Simulation summary

| Formula | Symmetry | Method | per-atom electron population of the occupied Co(3d) states | Cobalt 3d band centre (filled states only, valence band top at zero) [eV] | per-atom electron population of the occupied H(1s) states | Hydrogen 1s band centre (filled states only, valence band top at zero) [eV] | per-atom electron population of the occupied C(2p) states | Carbon 2p band centre (filled states only, valence band top at zero) [eV] |
|---|---|---|---|---|---|---|---|---|
| C31H34Co3O6P3 | P1 | r2SCAN+rVV10 | 7.8 | -1.80 | 0.6 | -6.05 | 2.9 | -5.36 |